First-principles data

Q: What does transition-state theory on rev-vdW-DF2//r²SCAN+rVV10 give for the ligand transfer F* + Zn(CH3)2 → CH3* + ZnF(CH3), which hands CH3 to a top Si atom (originally bonded to 3 O and 1 F) on amorphous SiO$_2$ with 4.1 F/nm² (1.45 nm² surface cell) (remark: r2SCAN+rVV10 missed its lab check on barriers; one patch of a glass that a learned potential made; the surface is metastable, as it has a lower form)?
A: The log10 r (r in s⁻¹ per free site) from the gas phase at 1 Torr, 150 °C is -14.2, the log10 r (r in s⁻¹ per free site) from the gas phase at 1 Torr, 250 °C is -11.2, the log10 r (r in s⁻¹ per free site) from the gas phase at 1 Torr, 350 °C is -9.2, the log10 of the first-order rate constant in s⁻¹ for reaction of the adsorbed reactant at 150 °C is -6.5, the log10 of the first-order rate constant in s⁻¹ for reaction of the adsorbed reactant at 250 °C is -3.0 and the log10 of the first-order rate constant in s⁻¹ for reaction of the adsorbed reactant at 350 °C is -0.7.